First-principles data

Task: estimate the PBEsol on r2SCAN geometries result for an extra Ni atom in borophosphosilicate glass at a 3:2:14 ratio of B to P to Si (mean over cells' lowest sites) (remark: not checked against measurements; the glass is a bond-switching model).
Answer: (+/2+) defect level above the top of the valence band 0.63 eV

Task: estimate the RPBE on r2SCAN geometries result for K diffusion via vacancies in Rh [Fm-3m] (on Rh's site, paired with a vacancy of Rh) (remark: the same calculation in r2SCAN missed its lab check on differences between solutes).
Answer: Q with thermal equilibrium vacancies 2.65 eV and activation energy for diffusion with a frozen-in vacancy concentration 0.89 eV